First-principles data

TiO2 [Pbcn] by r²SCAN => maximum eigenvalue of the hole effective-mass tensor 7.37 m₀, separation ΔE between the top valence band and the next lower band at the hole band edge 0.10 eV, minimum splitting between the top two valence bands near the VBM 0.00 eV, energy separation between the VBM and the opposite-spin valence band edge 0.00 eV [observed: TiO2 (anatase, I41/amd): hole mass 0.8 m_e]
Ag2Al6AsP3S4 [Pm] by r²SCAN => maximum eigenvalue of the hole effective-mass tensor 4.61 m₀, separation ΔE between the top valence band and the next lower band at the hole band edge 0.21 eV, minimum splitting between the top two valence bands near the VBM 0.04 eV, energy separation between the VBM and the opposite-spin valence band edge 0.00 eV
AgCuMgSiTe4 [Pc] by r²SCAN+rVV10 => maximum eigenvalue of the hole effective-mass tensor 1.37 m₀, separation ΔE between the top valence band and the next lower band at the hole band edge 0.05 eV, minimum splitting between the top two valence bands near the VBM 0.01 eV, energy separation between the VBM and the opposite-spin valence band edge 0.00 eV
Be3MgS4 [P3m1] by a calculation of effective masses (r²SCAN on HSE06's structure, without spin-orbit coupling) (remark: or more) => maximum eigenvalue of the hole effective-mass tensor 50 m₀
Na3Ni2O6Ta [C2/m] by r²SCAN+U+rVV10 (remark: or more) => maximum eigenvalue of the hole effective-mass tensor 50 m₀
Cu3GaAl10O18 [C2/m] by r²SCAN (remark: or more) => maximum eigenvalue of the hole effective-mass tensor 50 m₀
CaSnF6 [P21/c] by r²SCAN (remark: or more) => maximum eigenvalue of the hole effective-mass tensor 50 m₀
Ga2Ge2O7 [P21/c] by r²SCAN => maximum eigenvalue of the hole effective-mass tensor 14.47 m₀, separation ΔE between the top valence band and the next lower band at the hole band edge 0.06 eV, minimum splitting between the top two valence bands near the VBM 0.00 eV, energy separation between the VBM and the opposite-spin valence band edge 0.00 eV
As17H17S23 [P1] by r²SCAN+rVV10 => maximum eigenvalue of the hole effective-mass tensor 6.15 m₀, separation ΔE between the top valence band and the next lower band at the hole band edge 0.33 eV, minimum splitting between the top two valence bands near the VBM 0.01 eV, energy separation between the VBM and the opposite-spin valence band edge 0.00 eV
I2K2SrTe [Ibam] by r²SCAN+rVV10 (remark: or more) => maximum eigenvalue of the hole effective-mass tensor 50 m₀
Be8S3Se7Zn2 [P1] by r²SCAN+rVV10 => maximum eigenvalue of the hole effective-mass tensor 1.27 m₀, separation ΔE between the top valence band and the next lower band at the hole band edge 0.04 eV
wurtzite BeTe [P63mc] by r²SCAN => maximum eigenvalue of the hole effective-mass tensor 0.85 m₀, separation ΔE between the top valence band and the next lower band at the hole band edge 0.00 eV, minimum splitting between the top two valence bands near the VBM 0.00 eV, energy separation between the VBM and the opposite-spin valence band edge 0.00 eV